{"formula": "wurtzite Al0.67Sc0.33N with Ca on 4.17% of the cation sites and Hf on 4.17% of the cation sites", "case": "stress-free, one quasi-random Al28Sc16Hf2Ca2N48 cell", "xc": "r²SCAN+rVV10", "effective coordination number of Ca": 4.0, "average bond length lav of Ca [Å]": 2.255, "effective coordination number of N": 3.7, "average bond length lav of N [Å]": 1.965}